First-principles data

Q: What does DFT (r2SCAN) give for ZnRh₂Se₄ [Fd3̄m, no. 227]?
A: The shear modulus is 39 GPa and the Young's modulus is 104 GPa.

Q: What does r²SCAN+rVV10 give for CsCuZnAl4Ge4S12 [I-4]?
A: The shear modulus is 21 GPa and the Young's modulus is 53 GPa.

Task: estimate the DFT (r2SCAN) result for In₇Ga₅O₁₈ [P6̄2m, no. 189].
Answer: shear modulus 77 GPa and Young's modulus 205 GPa

Q: What does DFT (r2SCAN) give for Co₄Ni₃Sn₇ [P6/mmm, no. 191]?
A: The shear modulus is 67 GPa and the Young's modulus is 172 GPa.

Task: estimate the DFT (r2SCAN) result for Co₈Se₃S₁₃ [P1, no. 1].
Answer: shear modulus 63 GPa and Young's modulus 160 GPa

Task: estimate the r²SCAN+rVV10 result for wurtzite BeS.
Answer: shear modulus 69 GPa and Young's modulus 168 GPa

Task: estimate the DFT (r2SCAN) result for Al₄SnTe₄ [I4̄, no. 82].
Answer: shear modulus 22 GPa and Young's modulus 53 GPa

Q: What does DFT (r2SCAN) give for TiGe3O8 [C2/m]?
A: The shear modulus is 139 GPa and the Young's modulus is 352 GPa.